{"compound": "Sr2Sn4TeS5", "space_group": "C2", "method": "AM05", "remark": "doubtful: the cell and its end members may not have kept one structure", "ΔE_mix vs. Immm SrSn2Te3 and Immm SrSn2S3 [meV per atom]": 22.61}
{"compound": "SrSn2TeS2", "space_group": "C2", "method": "r2SCAN", "remark": "doubtful: the cell and its end members may not have kept one structure", "ΔE_mix vs. Immm SrSn2Te3 and Immm SrSn2S3 [meV per atom]": 38.83}
{"compound": "Sr2Sn4Te5S", "space_group": "C2/m", "method": "revTPSS", "remark": "doubtful: it includes the strain energy of another functional's geometry", "ΔE_mix vs. Immm SrSn2Te3 and Immm SrSn2S3 [meV per atom]": 12.72}